Relaxed structures from a DFT study of these cases:
- a 2-atom Ni cluster on α-cristobalite SiO2(101) with 2.4 OSiMe3 and 2.4 OH per nm²
- a single Ni adatom on α-cristobalite SiO2(101) with 2.4 OSiMe3 and 2.4 OH per nm²
- a 3-atom Ni cluster on α-cristobalite SiO2(101) with 2.4 OSiMe3 and 2.4 OH per nm²
- a 4-atom Ni cluster on α-cristobalite SiO2(101) with 2.4 OSiMe3 and 2.4 OH per nm²
- a 5-atom Ni cluster on α-cristobalite SiO2(101) with 2.4 OSiMe3 and 2.4 OH per nm²
- a 6-atom Ni cluster on α-cristobalite SiO2(101) with 2.4 OSiMe3 and 2.4 OH per nm²

They can include metastable forms and reference structures, such as a clean host or a free molecule. Learned potentials proposed many of the starting structures, and made any amorphous part.

A slab (C12H48Ni2O64Si36, net moment 2 μB), relaxed in r2SCAN+rVV10 with the first 40 atoms held:
162
Lattice="12.8567 0 0 -2.0524 12.6918 0 0 0 30.6" pbc="T T F"
H 7.08 2.814 2
H 3.353 5.987 2
H -0.375 9.16 2
H 8.755 12.333 2
H 1.73 0.184 2.474
H 10.859 3.357 2.474
H 7.132 6.53 2.474
H 3.405 9.703 2.474
O 5.86 1.102 3.332
O 2.133 4.275 3.332
O 11.262 7.448 3.332
O 7.535 10.621 3.332
Si 6.589 2.542 3.355
Si 2.862 5.715 3.355
Si -0.866 8.888 3.355
Si 8.264 12.061 3.355
Si 2.254 0.294 3.843
O 9.266 0.518 3.774
Si 11.383 3.467 3.843
O 5.539 3.691 3.774
Si 7.656 6.64 3.843
O 1.812 6.864 3.774
Si 3.929 9.813 3.843
O 10.942 10.037 3.774
O 0 2.816 3.898
O 9.129 5.989 3.898
O 5.402 9.162 3.898
O 1.675 12.335 3.898
Si 5.232 0.017 4.345
O 2.383 1.84 4.29
Si 1.505 3.19 4.345
O 11.512 5.013 4.29
Si 10.634 6.363 4.345
O 7.785 8.186 4.29
Si 6.907 9.536 4.345
O 4.058 11.358 4.29
O 7.806 2.577 4.414
O 4.078 5.75 4.414
O 0.351 8.923 4.414
O 9.48 12.096 4.414
Si 9.107 1.717 4.838
Si 1.646 8.07 4.838
O 10.406 2.678 4.866
Si 5.38 4.893 4.852
O 6.68 5.85 4.864
O 2.957 9.014 4.867
Si 10.776 11.234 4.851
O -0.774 12.187 4.865
O 5.267 0.627 5.842
O 10.688 7.048 5.802
O 6.947 10.141 5.85
O 1.49 3.802 5.853
O 8.924 1.077 6.303
O 1.395 7.498 6.322
O 10.56 10.621 6.328
O 5.22 4.315 6.353
O 9.39 5.229 7.12
Si 4.73 0.262 7.321
O 0.322 1.967 7.301
Si 10.125 6.667 7.255
O 5.685 8.358 7.28
Si 6.415 9.8 7.335
O 1.963 11.502 7.26
Si 1.003 3.426 7.355
O 9.048 7.756 7.748
Si 9.561 1.234 7.781
O 3.656 1.367 7.796
O 3.515 6.935 7.762
Si 2.038 7.577 7.795
O -0.192 10.063 7.841
Si -1.673 10.713 7.819
O 5.355 10.921 7.813
O 11.024 0.578 7.884
Si 5.791 4.421 7.864
O -0.086 4.501 7.903
O 7.299 3.853 7.979
O 9.684 2.806 8.13
Si 8.857 4.171 8.221
O 11.341 6.654 8.31
Si 4.987 7.319 8.307
Si 1.3 10.47 8.323
O -1.517 12.243 8.292
O 5.949 0.296 8.38
Si 12.534 0.927 8.377
O 2.26 3.493 8.37
O 5.847 5.956 8.378
O 2.162 9.096 8.351
O 7.615 9.816 8.419
O 8.558 0.466 8.778
Si 3.522 2.598 8.84
O 4.846 3.532 8.814
Si -0.242 5.811 8.829
O 1.096 6.714 8.776
Si 8.908 8.942 8.845
O 10.218 9.888 8.822
Si 5.222 12.177 8.824
O 9.204 4.796 9.707
O 4.939 7.92 9.812
O 1.351 11.089 9.822
O -0.194 1.477 9.873
H 4.579 8.803 9.943
H 8.835 5.652 9.954
H 0.987 11.97 9.964
O 3.324 2.013 10.323
H 11.919 1.981 10.34
O 8.717 8.27 10.291
H 0.036 8.584 10.323
O 5.101 11.662 10.349
O -0.509 5.476 10.407
H 7.615 2.11 10.848
H 11.223 8.334 10.82
Ni 10.805 3.885 10.9
H 5.901 1.661 10.963
H 2.298 6.645 11.112
C -0.598 8.255 11.148
H 9.787 0.137 11.233
H 3.986 4.901 11.305
H 0.933 3.665 11.414
H 6.42 9.818 11.412
C 6.869 1.595 11.464
H 7.156 5.933 11.635
Ni 10.164 1.998 11.666
Si -0.115 6.542 11.682
H 5.299 3.842 11.803
Si 5.336 12.526 11.754
Si 3.148 2.625 11.867
Si 8.207 8.152 11.869
C 4.264 4.115 12.01
C 1.711 6.544 12.026
H 5.75 8.318 12.039
H -0.447 8.966 11.964
H 8.838 5.705 12.14
C 6.582 9.014 12.131
H 0.768 2.109 12.193
C 1.367 3.021 12.18
C 7.172 12.559 12.155
C 7.96 6.347 12.252
H 6.809 2.144 12.408
H 7.59 11.611 12.493
H 2.043 5.652 12.553
H 9.732 9.944 12.628
H 1.939 7.409 12.656
H 3.127 0.36 12.849
H 3.305 11.604 12.776
H 9.43 0.59 12.97
H 4.721 1.097 13.048
H 4.223 4.546 13.015
C 9.467 8.946 12.987
C 3.652 1.295 13.063
H 10.743 6.058 13.107
H 10.389 8.375 13.078
H 6.563 9.443 13.134
C 4.354 11.665 13.069
H 1.249 3.511 13.151
C 11.824 5.928 13.174
H 4.714 10.649 13.223
H 12.011 4.862 13.327
H 7.633 6.251 13.292
H 9.043 9.055 13.988
H 4.406 12.194 14.021
H 3.382 1.594 14.08
H -0.687 6.466 14.062

A slab (C12H48Ni2O64Si36, net moment 2 μB), relaxed in r2SCAN+rVV10 with the first 40 atoms held:
162
Lattice="12.8567 0 0 -2.0524 12.6918 0 0 0 30.6" pbc="T T F"
H 7.08 2.814 2
H 3.353 5.987 2
H -0.375 9.16 2
H 8.755 12.333 2
H 1.73 0.184 2.474
H 10.859 3.357 2.474
H 7.132 6.53 2.474
H 3.405 9.703 2.474
O 5.86 1.102 3.332
O 2.133 4.275 3.332
O 11.262 7.448 3.332
O 7.535 10.621 3.332
Si 6.589 2.542 3.355
Si 2.862 5.715 3.355
Si -0.866 8.888 3.355
Si 8.264 12.061 3.355
Si 2.254 0.294 3.843
O 9.266 0.518 3.774
Si 11.383 3.467 3.843
O 5.539 3.691 3.774
Si 7.656 6.64 3.843
O 1.812 6.864 3.774
Si 3.929 9.813 3.843
O 10.942 10.037 3.774
O 0 2.816 3.898
O 9.129 5.989 3.898
O 5.402 9.162 3.898
O 1.675 12.335 3.898
Si 5.232 0.017 4.345
O 2.383 1.84 4.29
Si 1.505 3.19 4.345
O 11.512 5.013 4.29
Si 10.634 6.363 4.345
O 7.785 8.186 4.29
Si 6.907 9.536 4.345
O 4.058 11.358 4.29
O 7.806 2.577 4.414
O 4.078 5.75 4.414
O 0.351 8.923 4.414
O 9.48 12.096 4.414
Si 9.104 1.723 4.835
Si 5.376 4.891 4.848
Si 1.649 8.069 4.84
O 10.411 2.671 4.866
O 6.681 5.845 4.866
O 2.956 9.019 4.867
Si 10.776 11.235 4.852
O -0.772 12.186 4.867
O 5.28 0.62 5.843
O 1.53 3.802 5.85
O 10.684 7.002 5.827
O 6.922 10.149 5.849
O 8.887 1.123 6.31
O 5.178 4.291 6.332
O 1.439 7.493 6.329
O 10.568 10.637 6.338
O 9.625 5.055 7.204
Si 4.87 0.182 7.338
O 0.533 1.858 7.284
Si 10.264 6.537 7.314
O 5.903 8.219 7.288
O 2.161 11.39 7.288
Si 1.146 3.35 7.356
Si 6.524 9.709 7.354
O 11.121 0.587 7.632
Si 9.62 1.161 7.745
O 7.386 3.762 7.708
O 3.651 6.955 7.677
O -0.112 10.088 7.728
Si 5.873 4.312 7.793
Si 2.142 7.5 7.78
Si -1.625 10.66 7.812
O 3.747 1.184 7.911
O 9.155 7.551 7.899
O 0.027 4.333 7.992
O 5.417 10.708 7.984
Si 8.881 4.063 8.25
O 6.147 0.23 8.317
Si 12.574 0.876 8.283
O 9.695 2.669 8.33
O 2.441 3.414 8.318
O 11.558 6.572 8.275
Si 5.123 7.219 8.295
O 7.81 9.763 8.323
Si 1.371 10.39 8.272
O 5.918 5.818 8.389
O 2.17 8.999 8.418
O -1.542 12.165 8.399
O 8.766 0.225 8.727
O 1.301 6.537 8.746
O 5.024 3.356 8.772
O 10.375 9.724 8.803
Si 3.659 2.495 8.862
Si -0.075 5.695 8.864
Si 9.019 8.841 8.873
Si 5.35 12.063 8.875
O 8.911 4.68 9.747
O 12.481 1.483 9.781
O 5.07 7.795 9.809
O 1.31 11.05 9.79
H 12.111 2.361 9.909
H 8.422 5.489 9.928
H 1.147 12 9.874
H 4.687 8.661 9.98
O 3.42 1.98 10.361
O -0.295 5.374 10.421
O 8.744 8.33 10.358
H 0.237 8.433 10.403
O 5.178 11.739 10.437
H 7.807 2.192 10.584
H 11.352 8.261 10.656
H 6.125 1.803 10.953
H 10.034 0.333 11.119
H 3.886 4.959 11.083
C -0.534 8.14 11.134
C 7.145 1.758 11.338
H 6.437 9.887 11.348
H 0.965 3.576 11.446
H 6.911 6.08 11.49
H 2.324 6.701 11.506
H 5.279 4.025 11.633
Si 7.654 0.011 11.75
Si -0.122 6.418 11.725
Ni 1.134 10.249 11.651
C 4.233 4.258 11.847
Si 3.245 2.677 11.876
Si 8.154 8.166 11.901
H -0.478 8.839 11.987
C 7.449 12.668 12.003
H 0.926 1.932 12.091
H 8.544 5.672 12.064
C 6.603 9.163 12.146
H 7.202 2.402 12.22
C 1.425 2.901 12.169
C 7.718 6.375 12.171
H 5.725 8.518 12.199
H 7.826 11.674 12.246
C 1.631 6.486 12.324
H 10.572 5.726 12.721
H 9.766 0.639 12.833
H 4.196 4.777 12.807
H 1.954 5.571 12.817
H 9.761 9.793 12.836
H 3.53 0.494 13.01
C 11.613 5.749 13.043
H 1.713 7.317 13.034
H 3.632 11.906 13.012
C 3.917 1.511 13.148
H 5.005 1.459 13.127
H 10.359 8.154 13.069
C 9.461 8.769 13.077
H 6.671 9.715 13.085
H 1.239 3.296 13.171
H 7.321 6.259 13.184
C 4.698 12.034 13.224
H 11.909 4.723 13.278
H 5.082 11.057 13.516
Ni 1.454 10.46 13.697
H 11.675 6.335 13.962
H 6.85 0.015 14.081
H 3.619 1.844 14.146
H 9.069 8.772 14.098

A slab (C12H48Ni2O64Si36, net moment 2 μB), relaxed in r2SCAN+rVV10 with the first 40 atoms held:
162
Lattice="12.8567 0 0 -2.0524 12.6918 0 0 0 30.6" pbc="T T F"
H 7.08 2.814 2
H 3.353 5.987 2
H -0.375 9.16 2
H 8.755 12.333 2
H 1.73 0.184 2.474
H 10.859 3.357 2.474
H 7.132 6.53 2.474
H 3.405 9.703 2.474
O 5.86 1.102 3.332
O 2.133 4.275 3.332
O 11.262 7.448 3.332
O 7.535 10.621 3.332
Si 6.589 2.542 3.355
Si 2.862 5.715 3.355
Si -0.866 8.888 3.355
Si 8.264 12.061 3.355
Si 2.254 0.294 3.843
O 9.266 0.518 3.774
Si 11.383 3.467 3.843
O 5.539 3.691 3.774
Si 7.656 6.64 3.843
O 1.812 6.864 3.774
Si 3.929 9.813 3.843
O 10.942 10.037 3.774
O 0 2.816 3.898
O 9.129 5.989 3.898
O 5.402 9.162 3.898
O 1.675 12.335 3.898
Si 5.232 0.017 4.345
O 2.383 1.84 4.29
Si 1.505 3.19 4.345
O 11.512 5.013 4.29
Si 10.634 6.363 4.345
O 7.785 8.186 4.29
Si 6.907 9.536 4.345
O 4.058 11.358 4.29
O 7.806 2.577 4.414
O 4.078 5.75 4.414
O 0.351 8.923 4.414
O 9.48 12.096 4.414
Si 9.105 1.723 4.835
Si 5.377 4.892 4.848
Si 1.649 8.069 4.838
O 10.411 2.672 4.864
O 6.681 5.845 4.864
O 2.954 9.02 4.865
Si 10.776 11.236 4.851
O -0.773 12.187 4.865
O 5.279 0.616 5.845
O 10.687 7 5.826
O 6.924 10.149 5.848
O 1.528 3.799 5.851
O 8.889 1.126 6.31
O 5.181 4.294 6.332
O 1.437 7.491 6.326
O 10.568 10.638 6.336
O 9.616 5.062 7.206
Si 4.862 0.187 7.34
O 0.523 1.864 7.289
Si 10.26 6.542 7.312
O 5.89 8.228 7.285
O 2.143 11.401 7.301
Si 1.14 3.354 7.358
Si 6.519 9.714 7.352
O 11.113 0.589 7.644
Si 9.614 1.167 7.748
O 7.381 3.767 7.717
O 3.644 6.953 7.68
O -0.12 10.084 7.737
Si 5.869 4.32 7.795
Si 2.138 7.505 7.776
Si -1.63 10.662 7.812
O 3.746 1.201 7.903
O 9.151 7.56 7.887
O 0.024 4.341 7.991
O 5.414 10.718 7.975
O 6.134 0.232 8.323
Si 12.57 0.877 8.287
O 9.691 2.675 8.331
O 2.432 3.419 8.324
Si 8.877 4.068 8.252
O 11.547 6.574 8.281
Si 5.116 7.225 8.292
O 7.799 9.761 8.329
Si 1.361 10.393 8.283
O 5.918 5.828 8.386
O 2.168 9.005 8.408
O -1.545 12.168 8.395
O 8.753 0.237 8.728
O 1.291 6.55 8.743
O 5.015 3.373 8.774
O 10.365 9.731 8.804
Si 3.654 2.505 8.861
Si -0.08 5.702 8.864
Si 9.013 8.842 8.869
Si 5.343 12.068 8.873
O 8.912 4.686 9.748
O 12.482 1.479 9.788
O 5.065 7.802 9.805
O 1.297 11.02 9.81
H 12.105 2.354 9.918
H 8.436 5.503 9.925
H 1.169 11.972 9.925
H 4.689 8.672 9.972
O 3.423 1.988 10.361
O -0.292 5.392 10.425
O 8.748 8.317 10.35
O 5.176 11.734 10.433
H 0.373 8.458 10.461
H 7.791 2.186 10.586
H 11.468 8.309 10.56
H 6.11 1.792 10.955
H 10.024 0.312 11.121
H 3.9 4.965 11.089
C -0.466 8.171 11.121
C 7.13 1.75 11.34
H 6.45 9.891 11.346
H 0.972 3.589 11.436
H 6.928 6.082 11.516
H 2.349 6.687 11.505
H 5.287 4.021 11.633
Ni 1.009 10.139 11.643
Si 7.643 0.004 11.749
Si -0.099 6.438 11.721
C 4.244 4.26 11.85
Si 3.247 2.684 11.875
Si 8.168 8.171 11.899
H -0.491 8.852 11.997
C 7.436 12.668 12.012
H 0.926 1.95 12.092
H 8.563 5.679 12.081
C 6.614 9.163 12.142
H 7.186 2.394 12.222
C 1.428 2.917 12.165
C 7.738 6.382 12.189
H 5.737 8.517 12.188
C 1.653 6.489 12.323
H 7.814 11.681 12.281
H 10.582 5.798 12.727
H 9.749 0.66 12.826
H 4.211 4.777 12.812
H 1.965 5.578 12.83
H 9.761 9.825 12.804
H 3.525 0.499 12.999
C 11.625 5.801 13.044
H 1.74 7.328 13.024
H 10.387 8.197 13.036
H 3.616 11.885 12.992
C 3.91 1.516 13.148
H 4.998 1.466 13.141
C 9.48 8.799 13.055
H 6.676 9.711 13.084
H 1.242 3.318 13.165
H 7.348 6.274 13.206
C 4.68 12.02 13.216
H 11.901 4.771 13.283
H 5.068 11.045 13.511
Ni 1.387 10.564 13.67
H 11.705 6.391 13.96
H 6.818 0 14.075
H 3.598 1.841 14.145
H 9.105 8.802 14.082

A slab (C12H48Ni2O64Si36, net moment 2 μB), relaxed in r2SCAN+rVV10 with the first 40 atoms held:
162
Lattice="12.8567 0 0 -2.0524 12.6918 0 0 0 30.6" pbc="T T F"
H 7.08 2.814 2
H 3.353 5.987 2
H -0.375 9.16 2
H 8.755 12.333 2
H 1.73 0.184 2.474
H 10.859 3.357 2.474
H 7.132 6.53 2.474
H 3.405 9.703 2.474
O 5.86 1.102 3.332
O 2.133 4.275 3.332
O 11.262 7.448 3.332
O 7.535 10.621 3.332
Si 6.589 2.542 3.355
Si 2.862 5.715 3.355
Si -0.866 8.888 3.355
Si 8.264 12.061 3.355
Si 2.254 0.294 3.843
O 9.266 0.518 3.774
Si 11.383 3.467 3.843
O 5.539 3.691 3.774
Si 7.656 6.64 3.843
O 1.812 6.864 3.774
Si 3.929 9.813 3.843
O 10.942 10.037 3.774
O 0 2.816 3.898
O 9.129 5.989 3.898
O 5.402 9.162 3.898
O 1.675 12.335 3.898
Si 5.232 0.017 4.345
O 2.383 1.84 4.29
Si 1.505 3.19 4.345
O 11.512 5.013 4.29
Si 10.634 6.363 4.345
O 7.785 8.186 4.29
Si 6.907 9.536 4.345
O 4.058 11.358 4.29
O 7.806 2.577 4.414
O 4.078 5.75 4.414
O 0.351 8.923 4.414
O 9.48 12.096 4.414
Si 9.104 1.721 4.836
Si 5.377 4.891 4.846
Si 1.65 8.068 4.84
O 10.41 2.671 4.864
O 6.68 5.846 4.863
O 2.955 9.018 4.865
Si 10.777 11.241 4.852
O -0.77 12.186 4.864
O 5.275 0.63 5.837
O 10.674 6.997 5.83
O 6.929 10.154 5.844
O 1.528 3.787 5.854
O 8.896 1.11 6.309
O 5.183 4.291 6.329
O 1.441 7.487 6.327
O 10.562 10.692 6.357
O 9.658 5.022 7.203
Si 4.872 0.177 7.33
O 0.563 1.828 7.311
Si 10.275 6.513 7.318
O 5.91 8.201 7.25
Si 6.535 9.688 7.34
O 2.197 11.372 7.261
Si 1.165 3.331 7.363
O 11.133 0.568 7.627
Si 9.627 1.136 7.744
O 7.399 3.763 7.691
O 3.655 6.946 7.672
O -0.107 10.131 7.696
Si 5.883 4.303 7.786
Si 2.148 7.496 7.776
Si -1.63 10.656 7.829
O 3.761 1.182 7.912
O 9.154 7.498 7.932
O 0.046 4.312 7.999
O 5.424 10.675 7.983
Si 8.893 4.041 8.242
Si 1.379 10.395 8.249
O 6.168 0.224 8.285
Si 12.564 0.884 8.311
O 9.692 2.64 8.334
O 2.465 3.409 8.311
O 11.579 6.554 8.262
Si 5.133 7.211 8.269
O 7.818 9.727 8.309
O 5.923 5.809 8.385
O 2.177 9.002 8.395
O -1.559 12.15 8.507
O 8.781 0.188 8.725
O 1.311 6.534 8.746
O 5.047 3.344 8.765
O 10.384 9.675 8.776
Si 3.677 2.488 8.868
Si -0.059 5.68 8.863
Si 9.021 8.809 8.878
Si 5.353 12.044 8.85
O 8.919 4.657 9.739
O 1.177 11.128 9.706
O 12.427 1.527 9.783
O 5.095 7.819 9.771
H 12.139 2.439 9.887
H 8.418 5.458 9.916
H 4.832 8.735 9.894
O 3.439 2.022 10.377
O -0.29 5.347 10.414
O 8.725 8.337 10.371
H -0.052 8.39 10.395
H 1.827 11.083 10.414
O 5.129 11.708 10.406
Ni -0.569 11.9 10.538
H 7.719 2.134 10.58
H 11.122 8.103 10.819
H 6.029 1.781 10.95
H 3.81 5.015 11.053
C -0.716 8.053 11.198
H 9.934 0.327 11.26
C 7.047 1.717 11.335
H 6.844 6.071 11.341
H 6.419 9.886 11.334
H 0.919 3.572 11.413
H 5.226 4.112 11.591
H 2.216 6.806 11.616
Si 5.483 12.659 11.749
C 4.18 4.332 11.821
Si -0.214 6.356 11.752
Si 3.216 2.733 11.874
Si 8.092 8.126 11.891
H 8.424 5.627 12.032
H -0.632 8.798 11.995
H 0.937 1.923 12.069
C 1.393 2.917 12.145
C 7.601 6.34 12.086
C 6.558 9.156 12.13
C 7.309 12.639 12.109
H 7.119 2.365 12.214
H 5.67 8.522 12.165
C 1.525 6.485 12.399
H 7.705 11.654 12.359
Ni -1.184 11.65 12.538
H 10.501 5.507 12.652
H 4.153 4.864 12.774
H 1.898 5.554 12.82
H 9.748 9.649 12.897
H 3.41 11.928 12.881
H 9.571 0.608 12.956
C 11.528 5.568 13.013
H 3.445 0.619 13.095
H 1.185 3.308 13.144
H 7.127 6.213 13.063
C 9.369 8.647 13.134
H 6.622 9.702 13.072
C 4.473 11.932 13.129
H 4.97 1.532 13.177
C 3.885 1.616 13.194
H 11.868 4.549 13.214
H 1.546 7.244 13.187
H 10.224 7.976 13.171
H 4.773 10.903 13.329
H 11.527 6.114 13.959
H 8.921 8.68 14.131
H 4.587 12.502 14.054
H 3.594 2.006 14.174

A slab (C12H48Ni2O64Si36, net moment 2 μB), relaxed in r2SCAN+rVV10 with the first 40 atoms held:
162
Lattice="12.8567 0 0 -2.0524 12.6918 0 0 0 30.6" pbc="T T F"
H 7.08 2.814 2
H 3.353 5.987 2
H -0.375 9.16 2
H 8.755 12.333 2
H 1.73 0.184 2.474
H 10.859 3.357 2.474
H 7.132 6.53 2.474
H 3.405 9.703 2.474
O 5.86 1.102 3.332
O 2.133 4.275 3.332
O 11.262 7.448 3.332
O 7.535 10.621 3.332
Si 6.589 2.542 3.355
Si 2.862 5.715 3.355
Si -0.866 8.888 3.355
Si 8.264 12.061 3.355
Si 2.254 0.294 3.843
O 9.266 0.518 3.774
Si 11.383 3.467 3.843
O 5.539 3.691 3.774
Si 7.656 6.64 3.843
O 1.812 6.864 3.774
Si 3.929 9.813 3.843
O 10.942 10.037 3.774
O 0 2.816 3.898
O 9.129 5.989 3.898
O 5.402 9.162 3.898
O 1.675 12.335 3.898
Si 5.232 0.017 4.345
O 2.383 1.84 4.29
Si 1.505 3.19 4.345
O 11.512 5.013 4.29
Si 10.634 6.363 4.345
O 7.785 8.186 4.29
Si 6.907 9.536 4.345
O 4.058 11.358 4.29
O 7.806 2.577 4.414
O 4.078 5.75 4.414
O 0.351 8.923 4.414
O 9.48 12.096 4.414
Si 9.106 1.724 4.836
Si 5.377 4.892 4.849
Si 1.649 8.068 4.839
Si 10.779 11.23 4.847
O 10.411 2.674 4.866
O 6.682 5.846 4.866
O 2.957 9.016 4.865
O -0.781 12.196 4.867
O 5.258 0.646 5.831
O 1.513 3.813 5.845
O 10.678 7.006 5.826
O 6.932 10.155 5.847
O 8.912 1.132 6.319
O 5.184 4.308 6.342
O 1.433 7.473 6.319
O 10.596 10.567 6.306
O 9.536 5.146 7.243
Si 4.76 0.279 7.326
Si 10.184 6.626 7.311
O 5.757 8.32 7.279
Si 6.444 9.782 7.343
O 2.006 11.519 7.269
O 0.355 2.045 7.381
Si 1.072 3.495 7.365
O 3.585 6.911 7.745
O 11.055 0.597 7.796
Si 9.567 1.223 7.787
O 3.695 1.385 7.819
O 7.34 3.789 7.802
Si 5.839 4.383 7.819
Si 2.124 7.598 7.772
O 9.068 7.676 7.817
O -0.122 10.041 7.841
Si -1.611 10.657 7.786
O 0.007 4.581 7.91
O 5.362 10.852 7.887
O -1.489 12.226 8.163
O 6.025 0.322 8.327
Si 12.563 0.879 8.274
O 9.693 2.747 8.315
Si 8.846 4.122 8.291
O 11.429 6.713 8.336
Si 5.061 7.272 8.297
O 2.289 9.127 8.26
Si 1.37 10.47 8.332
O 2.339 3.545 8.357
O 5.932 5.912 8.354
O 7.679 9.81 8.386
O 8.635 0.367 8.768
O 4.93 3.516 8.825
O 1.182 6.806 8.812
O 10.285 9.826 8.783
Si 5.24 12.158 8.84
Si 3.58 2.622 8.851
Si -0.143 5.883 8.856
Si 8.945 8.919 8.851
O 8.915 4.714 9.799
O 5.028 7.851 9.814
O 1.431 11.075 9.82
O 12.645 1.261 9.882
H 8.4 5.501 10.004
H 4.619 8.709 9.965
H 12.262 2.086 10.202
O 3.31 2.094 10.34
O 8.756 8.347 10.339
H 0.59 11.297 10.308
O -0.348 5.484 10.405
O 5.075 11.756 10.386
H 7.438 2.217 10.58
H -0.076 8.582 10.635
H 5.804 1.724 11.022
H 11.049 8.219 10.979
H 6.391 9.909 11.083
H 6.696 6.172 11.194
Ni -1.461 12.452 11.155
H 3.786 4.992 11.328
Ni -1.2 10.368 11.327
H 9.725 0.936 11.354
C 6.841 1.737 11.36
H 0.818 3.551 11.431
C -0.785 8.174 11.372
H 2.143 6.918 11.628
Si 7.47 0.019 11.718
H 7.808 11.916 11.73
H 5.162 4.011 11.819
Si -0.265 6.41 11.782
Si 8.018 8.178 11.819
Si 3.116 2.658 11.889
C 9.319 0.137 11.98
C 4.114 4.226 12.035
H 8.181 5.671 12.048
C 7.398 6.429 11.994
C 6.596 9.357 11.998
H 0.784 1.963 12.249
C 1.294 2.935 12.196
H 6.905 2.368 12.251
H -0.695 8.744 12.325
H 5.683 8.829 12.279
C 1.476 6.545 12.41
H 10.439 5.545 12.618
H 3.241 0.39 12.816
H 1.871 5.596 12.765
H 6.822 10.084 12.778
H 6.83 6.364 12.928
H 3.481 11.75 12.89
H 9.55 0.383 13.02
H 4.06 4.654 13.039
C 11.46 5.588 13.001
H 9.688 9.567 12.999
H 4.753 1.26 13.132
C 3.671 1.359 13.088
H 1.143 3.415 13.166
H 11.791 4.559 13.164
H 1.51 7.256 13.24
C 9.247 8.575 13.16
C 4.522 11.941 13.155
H 10.055 7.852 13.251
H 4.968 10.993 13.454
H 11.447 6.092 13.969
H 4.532 12.604 14.024
H 3.314 1.605 14.092
H 8.719 8.603 14.118

A slab (C12H48Ni2O64Si36, net moment 2 μB), relaxed in r2SCAN+rVV10 with the first 40 atoms held:
162
Lattice="12.8567 0 0 -2.0524 12.6918 0 0 0 30.6" pbc="T T F"
H 7.08 2.814 2
H 3.353 5.987 2
H -0.375 9.16 2
H 8.755 12.333 2
H 1.73 0.184 2.474
H 10.859 3.357 2.474
H 7.132 6.53 2.474
H 3.405 9.703 2.474
O 5.86 1.102 3.332
O 2.133 4.275 3.332
O 11.262 7.448 3.332
O 7.535 10.621 3.332
Si 6.589 2.542 3.355
Si 2.862 5.715 3.355
Si -0.866 8.888 3.355
Si 8.264 12.061 3.355
Si 2.254 0.294 3.843
O 9.266 0.518 3.774
Si 11.383 3.467 3.843
O 5.539 3.691 3.774
Si 7.656 6.64 3.843
O 1.812 6.864 3.774
Si 3.929 9.813 3.843
O 10.942 10.037 3.774
O 0 2.816 3.898
O 9.129 5.989 3.898
O 5.402 9.162 3.898
O 1.675 12.335 3.898
Si 5.232 0.017 4.345
O 2.383 1.84 4.29
Si 1.505 3.19 4.345
O 11.512 5.013 4.29
Si 10.634 6.363 4.345
O 7.785 8.186 4.29
Si 6.907 9.536 4.345
O 4.058 11.358 4.29
O 7.806 2.577 4.414
O 4.078 5.75 4.414
O 0.351 8.923 4.414
O 9.48 12.096 4.414
Si 9.106 1.724 4.836
Si 5.377 4.892 4.848
Si 1.649 8.069 4.838
Si 10.778 11.23 4.848
O 10.412 2.674 4.867
O 6.682 5.846 4.867
O 2.957 9.015 4.866
O -0.781 12.196 4.867
O 5.262 0.643 5.834
O 1.512 3.816 5.844
O 10.673 7.007 5.826
O 6.937 10.158 5.845
O 8.91 1.129 6.318
O 5.183 4.306 6.34
O 1.431 7.472 6.318
O 10.597 10.567 6.308
O 9.54 5.144 7.246
Si 4.765 0.268 7.327
Si 10.188 6.624 7.314
O 5.772 8.311 7.268
Si 6.45 9.778 7.338
O 2.012 11.507 7.264
O 0.355 2.038 7.363
Si 1.072 3.488 7.363
O 3.592 6.911 7.728
O 11.054 0.594 7.796
Si 9.564 1.218 7.787
O 3.697 1.371 7.824
O 7.342 3.785 7.793
Si 5.84 4.377 7.816
Si 2.129 7.591 7.768
O 9.074 7.671 7.83
O -0.123 10.04 7.844
Si -1.612 10.657 7.79
O 0.005 4.566 7.923
O 5.363 10.843 7.881
O -1.49 12.226 8.166
O 6.027 0.309 8.333
Si 12.564 0.88 8.267
O 9.691 2.741 8.315
Si 8.845 4.118 8.289
O 11.44 6.71 8.331
Si 5.067 7.269 8.286
O 2.288 9.118 8.263
Si 1.373 10.464 8.332
O 2.341 3.531 8.353
O 5.931 5.905 8.354
O 7.684 9.81 8.381
O 8.636 0.358 8.768
O 4.933 3.505 8.819
O 1.196 6.787 8.807
O 10.286 9.826 8.79
Si 5.244 12.143 8.842
Si 3.582 2.611 8.851
Si -0.137 5.877 8.858
Si 8.945 8.92 8.859
O 8.909 4.705 9.799
O 5.028 7.856 9.799
O 1.439 11.073 9.817
O -0.209 1.284 9.87
H 4.644 8.727 9.94
H 8.402 5.497 10.004
H 12.254 2.107 10.18
O 3.317 2.091 10.344
O 8.741 8.357 10.347
H 0.601 11.309 10.305
O -0.346 5.494 10.412
O 5.085 11.719 10.383
H 7.503 2.175 10.643
H -0.057 8.602 10.591
H 5.831 1.712 10.967
H 11.077 8.245 10.97
H 6.413 9.951 11.219
Ni -1.431 12.506 11.152
H 9.771 0.474 11.255
H 3.818 5.005 11.28
H 6.774 6.127 11.294
C -0.751 8.203 11.345
Ni -1.197 10.42 11.328
C 6.844 1.697 11.373
H 0.833 3.58 11.416
H 2.18 6.93 11.563
Si 5.362 12.653 11.745
H 5.187 4.017 11.78
Si -0.229 6.444 11.771
Si 8.045 8.178 11.846
Si 3.13 2.684 11.883
C 4.141 4.247 11.998
C 9.242 0.055 12.115
H 8.314 5.672 12.07
C 7.507 6.406 12.058
H 5.646 8.658 12.137
C 6.551 9.261 12.051
H 0.8 1.999 12.248
C 1.31 2.971 12.186
H 6.862 2.314 12.275
H -0.639 8.783 12.288
C 1.525 6.579 12.364
H 7.658 11.793 12.354
H 1.919 5.635 12.734
H 10.489 5.616 12.678
H 3.337 11.744 12.799
H 3.227 0.442 12.871
H 9.694 9.662 12.948
H 9.409 0.728 12.962
H 4.097 4.693 12.995
C 11.52 5.655 13.033
H 6.988 6.325 13.019
H 6.652 9.852 12.961
H 4.76 1.291 13.142
C 3.679 1.41 13.11
C 9.288 8.66 13.146
C 4.378 11.86 13.108
H 1.159 3.459 13.152
H 11.843 4.628 13.212
H 1.578 7.307 13.178
H 10.123 7.967 13.233
H 4.764 10.87 13.348
H 11.535 6.184 13.988
H 4.395 12.459 14.022
H 3.341 1.692 14.111
H 8.787 8.695 14.118
